compound & space group & case & expt. & functional & result \\
\hline
BaMg$_{2}$Ag$_{4}$Si$_{2}$ & #123 & - & - & DFT (r2SCAN) & resistivity ρ at 300 K 15.8 μΩ·cm \\
B2 AuZn & - & - & formation enthalpy -46.1 kJ/mol (298 K) & DFT (r2SCAN) & enthalpy of formation -0.22 eV per atom \\
NbO$_{2}$ & #14 & temperature: 300 & - & DFT (r2SCAN) & maximum directional lattice thermal conductivity at 300 K from the Boltzmann transport equation with r2SCAN 11.13 W m⁻¹ K⁻¹; lattice thermal conductivity along the least conductive direction at 300 K (r2SCAN) 7.93 W m⁻¹ K⁻¹; κ$_{L}$,max/κ$_{L}$,min (r2SCAN, 300 K) 1.4; directionally averaged lattice thermal conductivity κ$_{l}$ at 300 K for a monoisotopic composition (Peierls–Boltzmann equation, r2SCAN) 9.18 W m⁻¹ K⁻¹; average frequency-normalised phonon broadening at 300 K at the r2SCAN level 1.9 %; wave-like tunneling fraction of the lattice thermal conductivity at 300 K from the Boltzmann transport equation with r2SCAN 5 % \\
BaCdSn & #189 & - & - & DFT (r2SCAN) & volume 32.5 Å^3/atom \\